According to optB86b-vdW, the orthorhombic YGe(100) surface (#62) (7.9 Å thick layer) has a WF of 2.85 eV.

At the hybrid DFT (HSE06) level, the tetragonal Mg₅Pd₄Ni(101) surface (#123) (11.8 Å thick layer) (remark: doubtful) shows a WF of 3.70 eV.

At the hybrid DFT (HSE06) level, the rhombohedral Pd₂CuSn₄(10-11) surface (#166) (11.0 Å thick layer) shows a WF of 4.40 eV.

According to DFT (PBEsol), the monoclinic Pd₂Zn₃Al₂(001) surface (#12) (12.6 Å thick layer) has a WF of 4.32 eV.

At the DFT (PBEsol) level, the tetragonal MgAgZn₂(100) surface (#119) (6.1 Å thick layer) (remark: doubtful: the cell's symmetry or starting geometry may have kept it from a lower structure) shows a WF of 4.07 eV.

At the DFT (PBEsol) level, a film, in (100) orientation, of BaTiNiAs₂ (about 12 Å thick, with zirconium in place of the outermost titanium) shows a WF of 3.76 eV.

At the DFT (r2SCAN) level, the tetragonal TaRu₅Si₄(101) surface (#123) (8.6 Å thick layer) shows a WF of 4.63 eV.

At the r2SCAN+SOC level, the tetragonal TaNbC₂(100) surface (#129) (6.3 Å thick layer) shows a WF of 4.06 eV.

According to DFT (PBEsol), the (11-20) surface of InSbSe2 (R-3m) (18.7 Å film) has a WF of 4.22 eV.

At the rev-vdW-DF2 level, a (100) film of Ti2C (about 10 Å thick, with Ta for the outermost Ti) shows a WF of 3.75 eV.

At the BLYP level, a film, in (100) orientation, of CaRuCuSi₂ (about 8 Å thick, with magnesium in place of the outermost calcium) shows a WF of 3.88 eV.

According to GAM, a (101) film of Sr3Co2O4Cl2 (about 8 Å thick, with Fe for the outermost Co) has a WF of 3.83 eV.

According to r2SCAN+D3(BJ)-ATM, the tetragonal Sr₂Pt₄Si₃(100) surface (#119) (6.2 Å thick layer) has a WF of 3.82 eV.

According to MS1, the (100) surface of Ca2AgIn (Pmma) (10.5 Å film) has a WF of 3.07 eV.

According to r2SCAN+SOC, the (100) surface of Ta8Pt (I4/mmm) (14.4 Å film) has a WF of 3.95 eV.

At the DFT (r2SCAN) level, the monoclinic Co₂Hf₃Si₄(110) surface (#12) (3.6 Å thick layer) shows a WF of 3.89 eV.

According to r2SCAN+SOC, the (11-20) surface of Hf2GaC (P63/mmc) (8.1 Å film) has a WF of 3.19 eV.

According to r2SCAN+D3(BJ)+SOC, the tetragonal Au₃Cu₂(110) surface (#139) (8.0 Å thick layer) has a WF of 5.00 eV.

At the HSE12s level, the monoclinic Ta₅Cu(110) surface (#12) (9.6 Å thick layer) shows a WF of 3.80 eV.

According to MGGAC, a film, in (001) orientation, of YAl (~11 Å thick) has a WF of 3.52 eV.

According to hybrid DFT (HSE06), the (100) surface of TiRhSi (Pnma) (12.4 Å film) has a WF of 3.33 eV.

According to hybrid DFT (HSE06), the orthorhombic Sc₃GeTe₂(001) surface (#70) (12.0 Å thick layer) has a WF of 3.61 eV.

At the DFT (PBEsol) level, the (101) surface of Ca5Zn4Ga (P4/mmm) (10.6 Å film) shows a WF of 3.13 eV.

According to r2SCAN+rVV10, the (010) surface of HfTiMo2N4 (C2/m) (4.3 Å film) has a WF of 3.46 eV.